Computed values

[PBEsol] Si solute at the Σ17 (530)[001] symmetrical tilt GB in bcc Mo, one segregated atom for every 0.87 nm² of boundary (remark: only its sign in r2SCAN was checked against measurements): Rice-Wang change in cleavage work per impurity atom (negative when embrittling), impurity left in place on cleavage = -0.90 eV
[r²SCAN] substitutional Cu on the Ni sublattice at the Σ7 (321)/[1̄11] STGB in CsCl-type NiAl, one segregated atom for every 0.92 nm² of boundary (remark: not checked against measurements): solute-induced change in the work of separation per solute atom in the Rice-Wang model, lowest-energy site on either fracture surface (negative = embrittling) = -0.21 eV, change in ideal work of separation per area, solute in its most stable free-surface site on either side = -0.04 J/m2, segregation energy at the free surface for the solute in its preferred site on either fracture surface, zero at a substitutional site in bulk NiAl (negative = segregates) = -0.49 eV
[RPBE] W at the coincidence interface of Mo(110) with N-terminated WC-type TaN(0001), one solute atom per 1.05 nm², matched at 15:14 surface cells, rotated by 0.4°, TaN strained by 1.4% and -0.7% (remark: the same calculation in r2SCAN missed its lab check; an idealized interface, with no sites tried inside the TaN; the fracture surfaces are metastable): Δ(2γ_int) per solute atom in the Rice-Wang model, solute on the Mo fracture surface (negative = embrittling) = 0.02 eV
[PBEsol] N at the coincidence interface of Ru(0001) with N-terminated wurtzite AlN(000-1), Γ = 1/0.76 atoms/nm², 4:3 interface supercell, twisted by 30°, AlN lattice strained 0.5% and 0.5% (remark: the same calculation in r2SCAN missed its lab check; an idealized interface, with no sites tried inside the AlN; includes a transfer of charge that parted faces wouldn't have): ΔW_sep per solute atom (Rice-Wang), solute on the AlN fracture surface, negative for embrittlement = -1.95 eV
[RPBE] interstitial B at the Σ5 (210)[001] symmetric tilt grain boundary in L12 Al₃Sc, one segregated atom for every 1.12 nm² of boundary (remark: not checked against measurements): solute-induced change in the work of separation per solute atom in the Rice-Wang model, lowest-energy site on either fracture surface (negative = embrittling) = -0.18 eV
[RPBE+D4] Cl substituting for Al at the coincidence interface of Al-terminated θ-CuAl2(001) with two sheets of graphene, one solute atom per 1.08 nm², matched at 3:20 surface cells, rotated by 15°, graphene strained by 3.5% and -0.4% (remark: the same calculation in r2SCAN missed its lab check; an idealized interface, with no sites tried inside the graphene): ΔW_sep per solute atom (Rice-Wang), solute on the CuAl₂ fracture surface, negative for embrittlement = -0.80 eV
[RPBE] interstitial F at the (113) twin boundary in C54 TiSi2, one solute atom per 0.72 nm², with a the shortest axis and c the longest (remark: not checked against measurements; the fracture surfaces are metastable): Rice-Wang change in cleavage work per impurity atom (negative when embrittling), impurity left in place on cleavage = -1.89 eV
[RPBE] interstitial F segregated to the (112)[11̄0] STGB of the θ phase CuAl₂, one segregated atom for every 0.83 nm² of boundary (remark: not checked against measurements; the fracture surfaces are metastable): solute-induced change in the work of separation per solute atom in the Rice-Wang model, lowest-energy site on either fracture surface (negative = embrittling) = -1.55 eV
[r²SCAN] Cu-for-Al substitution at the Σ5 (310)[001] symmetric tilt grain boundary in RhAl of CsCl type, one segregated atom for every 0.84 nm² of boundary (remark: not checked against measurements): solute-induced change in the work of separation per solute atom in the Rice-Wang model, lowest-energy site on either fracture surface (negative = embrittling) = 0.52 eV, change in ideal work of separation per area, solute in its most stable free-surface site on either side = 0.10 J/m2, segregation energy at the free surface for the solute in its preferred site on either fracture surface, zero at a substitutional site in bulk RhAl (negative = segregates) = 0.31 eV
[r²SCAN] C located at the Σ5 (001) twist grain boundary of fcc Ir, one segregated atom for every 0.74 nm² of boundary (remark: only its sign was checked against measurements): solute-induced change in the work of separation per solute atom in the Rice-Wang model, lowest-energy site on either fracture surface (negative = embrittling) = -1.91 eV, change in ideal work of separation per area, solute in its most stable free-surface site on either side = -0.41 J/m2
[PBEsol] Ga at the Σ3 (111)[1-10] symmetric tilt grain boundary in fcc Cu, one solute atom per 0.66 nm² (remark: only its sign in r2SCAN was checked against measurements): solute-induced change in the work of separation per solute atom in the Rice-Wang model, lowest-energy site on either fracture surface (negative = embrittling) = -0.47 eV
[r²SCAN] Sn substituting for Al at the Σ5 (310)[001] symmetric tilt grain boundary in CsCl-type RuAl, one solute atom per 0.84 nm² (remark: not checked against measurements): solute-induced change in the work of separation per solute atom in the Rice-Wang model, lowest-energy site on either fracture surface (negative = embrittling) = -1.06 eV, change in ideal work of separation per area, solute in its most stable free-surface site on either side = -0.20 J/m2, segregation energy at the free surface for the solute in its preferred site on either fracture surface, zero at a substitutional site in bulk RuAl (negative = segregates) = -1.11 eV
[RPBE] Ag-segregated Mo(001)/TiN(001) coincidence interface, Γ = 1/0.79 atoms/nm², 8:9 interface supercell, twisted by 45°, TiN lattice strained -0.7% and -0.7% (remark: the same calculation in r2SCAN missed its lab check; an idealized interface, with no sites tried inside the TiN): ΔW_sep per solute atom (Rice-Wang), solute on the TiN fracture surface, negative for embrittlement = 1.30 eV
[PBEsol] Co segregated at the Σ9 (114)[11̄0] symmetric tilt grain boundary in fcc Rh, one segregated atom for every 1.23 nm² of boundary (remark: only its sign in r2SCAN was checked against measurements; the fracture surfaces are metastable): Rice-Wang change in cleavage work per impurity atom (negative when embrittling), impurity left in place on cleavage = 0.06 eV
[PBEsol] N at the coincidence interface of Rh(111) with bcc Ta(110), one solute atom per 0.75 nm², matched at 6:5 surface cells, rotated by 19.5°, Ta strained by -0.4% and -2.4% (remark: the same calculation in r2SCAN missed its lab check; an idealized interface, with no sites tried inside the Ta; the conductor would break within itself first): Δ(2γ_int) per solute atom in the Rice-Wang model, solute on the Rh fracture surface (negative = embrittling) = 1.14 eV
[r²SCAN] Zn segregant at the Ta-terminated Cu(111)/WC-type TaN(0001) coincidence interface, Γ = 1/0.66 atoms/nm², 4:3 interface supercell, twisted by 30°, TaN lattice strained -0.6% and -0.6% (remark: this method missed its lab check; an idealized interface, with no sites tried inside the TaN; the host has moments that may be an artifact; the conductor would break within itself first): Δ(2γ_int) per solute atom in the Rice-Wang model, solute on the Cu fracture surface (negative = embrittling) = -0.19 eV, W_sep(segregated) − W_sep(clean), solute on the Cu free surface = -0.05 J/m2
[r²SCAN] carbon at the coherent heterophase boundary joining the (111) plane of iridium to the (0001) plane of ruthenium, 1 solute per 0.77 nm², 1:1 surface unit cell match, twist angle 0°, Ru strain 0.5% and 0.5% (remark: this method missed its lab check; an idealized interface, with no sites tried inside the Ru; the conductor would break within itself first): Δ(2γ_int) per solute atom in the Rice-Wang model, solute on the Ru fracture surface (negative = embrittling) = -2.25 eV, W_sep(segregated) − W_sep(clean), solute on the Ru free surface = -0.47 J/m2
[r²SCAN] H in the Σ7 (0001) twist grain boundary of HCP Ru, one segregated atom for every 1.33 nm² of boundary (remark: only its sign was checked against measurements): solute-induced change in the work of separation per solute atom in the Rice-Wang model, lowest-energy site on either fracture surface (negative = embrittling) = -0.74 eV, change in ideal work of separation per area, solute in its most stable free-surface site on either side = -0.09 J/m2
[RPBE+D4] interstitial H at the coincidence interface of tetragonal MoSi2(110) with two sheets of graphene, solute density one per 0.71 nm², 4:13 coincidence cell, 13.9° rotation, graphene strained by 2.1% and 1.8% (remark: the same calculation in r2SCAN missed its lab check; an idealized interface, with no sites tried inside the graphene): change in work of separation per solute atom (Rice-Wang model, solute left on the graphene surface, negative for embrittlement) = 1.46 eV
[RPBE] Al at the Mo(110)/Ru(0001) coincidence interface, 1 solute per 1.05 nm², 15:16 surface unit cell match, twist angle 24.7°, Ru strain 3% and 0.9% (remark: the same calculation in r2SCAN missed its lab check; an idealized interface, with no sites tried inside the Ru): Δ(2γ_int) per solute atom in the Rice-Wang model, solute on the Ru fracture surface (negative = embrittling) = 0.22 eV
[RPBE] C interstitial at the (110) twin boundary in MnP-type NiSi, one segregated atom for every 0.68 nm² of boundary (remark: not checked against measurements; the fracture surfaces are metastable): solute-induced change in the work of separation per solute atom in the Rice-Wang model, lowest-energy site on either fracture surface (negative = embrittling) = -0.93 eV
[r²SCAN+rVV10] Zn dopant at the coincidence-site-lattice interface between Cu(111) and two stacked graphene sheets, solute density one per 0.66 nm², 12:13 coincidence cell, 16.1° rotation, graphene strained by -1.5% and -1.5% (remark: the same calculation in r2SCAN missed its lab check; an idealized interface, with no sites tried inside the graphene): Δ(2γ_int) per solute atom in the Rice-Wang model, solute on the Cu fracture surface (negative = embrittling) = -0.06 eV, W_sep(segregated) − W_sep(clean), solute on the Cu free surface = -0.01 J/m2
[r²SCAN] B substituting for Si at the coincidence interface of Si-terminated CoSi2(111) with Si-terminated 3C-SiC(111), one solute atom per 1.10 nm², matched at 9:13 surface cells, rotated by 13.9°, SiC strained by 1.5% and 1.5% (remark: this method missed its lab check; an idealized interface, with no sites tried inside the SiC): ΔW_sep per solute atom (Rice-Wang), solute on the CoSi₂ fracture surface, negative for embrittlement = 0.23 eV, W_sep(segregated) − W_sep(clean) per unit area, solute on the CoSi₂ fracture surface = 0.03 J/m2
[r²SCAN] interstitial B at the (112)[1-10] symmetric tilt grain boundary in C11b WSi2, one solute atom per 0.82 nm² (remark: not checked against measurements): Rice-Wang change in cleavage work per impurity atom (negative when embrittling), impurity left in place on cleavage = -0.10 eV, areal change in separation energy caused by the solute, with no solute rearrangement to other sites on the fracture surface = -0.02 J/m2, free-surface segregation energy from an interstitial site in bulk WSi₂ (negative if bound), solute left where the cleavage finds it = -2.36 eV
[RPBE] manganese at the coherent heterophase boundary joining the (111) plane of rhodium to the (0001) plane of ruthenium, 1 solute per 0.75 nm², 1:1 surface unit cell match, twist angle 0°, Ru strain -0.6% and -0.6% (remark: the same calculation in r2SCAN missed its lab check; an idealized interface, with no sites tried inside the Ru; the conductor would break within itself first): Δ(2γ_int) per solute atom in the Rice-Wang model, solute on the Rh fracture surface (negative = embrittling) = -0.10 eV
[RPBE] interstitial F at the (112)[1-10] symmetric tilt grain boundary in C11b MoSi2, one solute atom per 0.82 nm² (remark: not checked against measurements): solute-induced change in the work of separation per solute atom in the Rice-Wang model, lowest-energy site on either fracture surface (negative = embrittling) = -3.07 eV
[RPBE] atom of carbon in place of silicon at the coincidence boundary between (0001)-oriented titanium and the Si-terminated (111) face of CoSi₂, 1 solute per 0.86 nm², 7:12 surface unit cell match, twist angle 10.9°, Ti strain -2.2% and -2.2% (remark: the same calculation in r2SCAN missed its lab check; an idealized interface, with no sites tried inside the Ti; the partner has distorted; the fracture surfaces are metastable; the interface was relaxed in a higher electronic state; a lower, rearranged form isn't counted; the conductor would break within itself first): Δ(2γ_int) per solute atom in the Rice-Wang model, solute on the Ti fracture surface (negative = embrittling) = -0.12 eV
[RPBE] interstitial O at the Al₃Sc(111)/Ti(0001) coincidence interface, 1 solute per 0.87 nm², 1:4 surface unit cell match, twist angle 0°, Ti strain -1.6% and -1.6% (remark: the same calculation in r2SCAN missed its lab check; an idealized interface, with no sites tried inside the Ti; the conductor would break within itself first): Δ(2γ_int) per solute atom in the Rice-Wang model, solute on the Ti fracture surface (negative = embrittling) = -1.53 eV